First-principles data

According to rev-vdW-DF2, CoCp2 adsorbed on bare Ti(0001) (associative (non-dissociative) adsorption at 0.84 nm⁻²) (remark: the program warned about an electronic state; partly dissociated, with a bond stretched by over 18%) has a shortest bond from adsorbate Co to surface Ti of 2.36 Å. At the rev-vdW-DF2 level, CoCp2 adsorbed on bare C54-TiSi2(001) (associative (non-dissociative) adsorption at 0.64 nm⁻²) (remark: partly dissociated, with a bond stretched by over 18%; the thin slab distorts; the surface is metastable, as it has a lower form) shows a shortest bond from adsorbate Co to surface Ti of 2.53 Å.